First-principles data

Compound & Space group & Functional & Remark & Result \\
\hline
Rh4SiSb3 & Pm & DFT-r2SCAN & metallic, and in good metals electrons carry most of the heat & Pugh ratio (K/G) 2.33; compressional wave velocity 5.03 km/s; transverse sound velocity 2.63 km/s; Debye-averaged speed of sound 2.94 km/s; θ$_D$ 337 K; minimal lattice thermal conductivity (k$_{min}$) 0.85 W m⁻¹ K⁻¹ \\
ErPd₂Ge & Pnma, no. 62 & DFT-r2SCAN & - & absorptive part of the interband relative permittivity at 0.5 eV 45; absorptive part of the interband relative permittivity at 0.75 eV 37; absorptive part of the interband relative permittivity at 1 eV 27; absorptive part of the interband relative permittivity at 1.25 eV 26; absorptive part of the interband relative permittivity at 1.5 eV 25; absorptive part of the interband relative permittivity at 2 eV 24 \\
monoclinic Tl$_4$OBr$_2$ & P2$_1$/m & r2SCAN+rVV10 & - & per-atom electron population of the occupied Br(4p) states 5.3; barycentre of the filled part of the Br 4p band referenced to the valence band edge E$_v$ -1.91 eV \\
monoclinic MgCrF$_5$ & C2/c & r2SCAN+U & - & N$_V$ (300 K) 2.2e+20 cm⁻³; separation of the two highest valence bands in the VBM spin channel 0.02 eV; magnitude of the VBM offset between spin channels 1.92 eV \\
triclinic K$_2$CdCr$_2$O$_8$·2H$_2$O & P$\bar{1}$ & DFT-r2SCAN & - & avg. Bader vol. (K) 19.1 Å³; avg. Bader vol. (Cd) 14.5 Å³; avg. Bader vol. (Cr) 7.3 Å³; avg. Bader vol. (O) 17.3 Å³; avg. Bader vol. (H) 1.6 Å³ \\
KYPo₂ & R3̄m, no. 166 & r2SCAN+rVV10 & - & effective mass of electrons 0.50 m_0 \\
CaAg3Te3 & R-3 & r2SCAN+rVV10 & - & average net Bader charge per Ag atom 0.14 e; average net Bader charge per Ca atom 1.44 e; average net Bader charge per Te atom -0.62 e \\
tetragonal Li$_2$Ti$_2$CoIrSi$_2$ & P$\bar{4}$m2 & DFT-r2SCAN & - & 11 component of the elastic stiffness tensor in Voigt notation 332 GPa; 12 component of the elastic stiffness tensor in Voigt notation 53.4 GPa; 13 component of the elastic stiffness tensor in Voigt notation 126 GPa; 33 component of the elastic stiffness tensor in Voigt notation 275 GPa; 44 component of the elastic stiffness tensor in Voigt notation 139 GPa; 66 component of the elastic stiffness tensor in Voigt notation 73.5 GPa \\
La3AsP2 & I4/mmm & r2SCAN+rVV10 & - & reflectance at a wavelength of 450 nm 31 %; reflectance at a wavelength of 550 nm 31 %; reflectance at a wavelength of 633 nm 34 %; reflectance at a wavelength of 650 nm 34 % \\
monoclinic Hf$_2$Rh$_3$Al$_9$ & C2/c & DFT-r2SCAN & - & average net Bader charge per Hf atom 1.31 e; average net Bader charge per Rh atom -4.64 e; average net Bader charge per Al atom 1.26 e \\
Ba3Pt2O9 & R-3c & DFT-r2SCAN & - & ρλ product along the least favorable axis 286 ×10⁻¹⁶ Ω m²; spin polarisation of the current -100 % \\
hexagonal Ta$_3$MoS$_6$ & P6$_3$22 & DFT-HSE06 & - & largest sphere-integrated Mo moment magnitude 0.68 Bohr magnetons \\
tetragonal Zn$_2$SnSiAs$_4$ & I$\bar{4}$2m & DFT-r2SCAN & - & effective mass of conduction electrons within the a–b plane 0.13 m_0; electron effective mass along [001] 0.23 m_0 \\
monoclinic Cu$_2$AgAu & Cm & DFT-r2SCAN & - & g(E$_F$) 0.29 per eV per atom \\
Pd2AgSi4 & R-3m & DFT-r2SCAN & - & spectral position of the reflectivity minimum 400 nm; R$_{min}$ at the reflectivity dip 44 % \\
rhombohedral Cs$_2$VW$_3$O$_{12}$ & R$\bar{3}$m & r2SCAN+U & - & N$_V$ (300 K) 5.9e+19 cm⁻³; separation of the two highest valence bands in the VBM spin channel 1.69 eV; magnitude of the VBM offset between spin channels 1.77 eV \\